formula  space group  functional  remark  mixing enthalpy with respect to P-43m Si5C3 and P-43m Ge5C3 [meV per atom]
cubic SiGe4C3  P-43m  PBE0  doubtful: it includes the strain energy of another functional's geometry  56.32